Crystal	Case	Theory	Remark	Result
the reaction H2* + Br* → HBr* + H* on Si-terminated Mo5Si3(110)	-	rev-vdW-DF2	DFT didn't follow the whole path	TS bond distance of the cleaving H–H bond 1.15 angstrom; TS H···Br distance (bond formation) 1.57 angstrom; imaginary frequency of the transition state (magnitude, rigid slab) 76 1/cm; net Bader charge of the adsorbate at the transition state -0.43 e; zero-point vibrational energy correction to the forward reaction barrier 0.00 eV
clean (001) face of HfO₂ in the monoclinic phase	Cl atom (in Cl3Si; bonded to Si; one of 2 alike) of reacted SiCl4 (split into Cl3Si (on Hf and O) and Cl (on Hf)), coverage = 0.95/nm2	r2SCAN ΔSCF on r2SCAN+rVV10 geometries	its lab check passed, but had no case like this; the surface is metastable, as it has a lower form; includes a rearrangement of the slab; other products may be lower	Cl 2p3/2 binding energy (referenced to the vacuum level of the adsorbate-free surface, calibrated to one measured line) 206.03 eV
single germanium atom on the (100) face of rhodium	-	RPBE	not checked against measurements	E_ads (vs. isolated atom, negative = bound) -5.181 eV
CCHCHCC(ads) on (Al,Co)-terminated CoAl(110) with preadsorbed Al (13.2 nm⁻²)	simulation cell of 0.91 nm² in the surface plane	rev-vdW-DF2	-	adsorbate net charge from Bader charge analysis -3.03 e; work-function difference between the surface with and without the adsorbate -0.39 eV; highest harmonic vibrational frequency of the adsorbate 3082 1/cm
amorphous In-Ga-Zn oxide (In:Ga:Zn = 2:1:2)	In atom (bonded to 4 O; 3.61 Å from the defect) at an O vacancy with one H 2.1 Å away (charge -1; as H on metal; the missing O was bonded to 3 In and 1 Zn; the metals nearest to the vacant site are Zn at 1.7 Å, In at 1.7 Å, In at 2.1 Å, In at 2.6 Å and Zn at 3.6 Å)	DFT-r2SCAN	such values missed their lab check, which had only other elements; a learned potential made the glass; it may ionize in a larger cell; metals trap two of the electrons, and in HSE06 such forms are almost never as stable as charge +1	QCC C_Q for In-115 -279 MHz; quadrupolar asymmetry parameter ηQ 0.47
amorphous In-Zn oxide (In:Zn = 1:3)	In atom (bonded to 6 O; 3.81 Å from the defect) at an O vacancy (charge 0; the missing O was bonded to 1 In and 3 Zn; nearest metals Zn at 1.6 Å, Zn at 1.8 Å, Zn at 1.8 Å, In at 2.6 Å and Zn at 3.1 Å)	HSE06 on r2SCAN geometries	such values missed their lab check, which had only other elements; a learned potential made the glass	QCC C_Q for In-115 206 MHz
a-Al₂O₃/a-InGaZn₄O₇ stack	O atom (bonded to 2 Ga at 1.89 to 1.99 Å, 1 Al at 1.93 Å and 1 Zn at 2.16 Å; 3.0 Å from the defect's centre; 0.9 Å into the amorphous InGaZn4O7 from the interface) at an O vacancy with added F (charge +1; 0.3 Å into the amorphous Al2O3 from the interface) in a stack	r2SCAN ΔSCF on HSE06 geometries	atoms' shifts narrowly missed their lab check; one small model of the interface	O 1s chemical shift from the average binding energy in the bulk-like region of the amorphous InGaZn₄O₇ in the absence of the defect 1.90 eV
Si₀.₅Ge₀.₅(100)-p(2×2) (clean, asymmetric-dimer model)	Al atom (in CH3AlCl; bonded to C and Cl, and to Ge of the surface) of reacted AlMe2Cl (split into CH3AlCl (on Ge and Si) and CH3 (on Si)), coverage = 0.82/nm2	HSE06 ΔSCF on r2SCAN+rVV10 geometries	not checked against measurements; one random arrangement of the alloy; other products may be lower	Al 2p3/2 binding energy shift relative to Al bonded to 2 C and Cl in gas-phase AlMe2Cl -1.18 eV
TS2 of the aqueous Si(OH)₃-Ge(SiH₃)₃ + F⁻ reaction (Si–Ge cleavage, cluster model of SiGe)	3 further explicit waters, etchant at 1 mol/L, associative path; at this point: Si-Ge breaks	ωB97M-V/SMD//B3LYP-D4	-	bond order (Wiberg) of the Si–Ge linkage to the departing fragment 0.41; partial charge on the central Si from IAO population analysis 1.83 e; IAO charge on the leaving Ge -0.52 e
the gas-phase oxygen transfer RhH(PF3)3 + N2O → RhH(O)(PF3)3 + N2	-	PBE0-D3(BJ)//ωB97X-D3(BJ)	the same calculation in ωB97M-V missed its lab check on activation energies; a far lower saddle may exist	TS enthalpy at 298 K vs. separated reactants (triplet path, step 1 of 2) 192.0 kJ mol⁻¹
decomposition of SiBrCl₂* into SiCl₂* and Br* over the Mo/Si-terminated (110) facet of MoSi₂ in its tetragonal phase	-	rev-vdW-DF2	not checked against measurements	reaction energy for separately adsorbed reactants and products -0.11 eV
C substituting for Si at the tetragonal MoSi₂(110)/N-terminated TiN(111) coincidence interface	area per solute 0.71 nm², supercell with 4:9 surface cells, rotation angle 0.1°, in-plane strains in TiN of 0.9% and 0.6%	DFT-PBEsol	not checked against measurements; an idealized interface, with no sites tried inside the TiN	minimum segregation energy over all sites, relative to a substitutional site in bulk MoSi₂ (negative if bound) -1.76 eV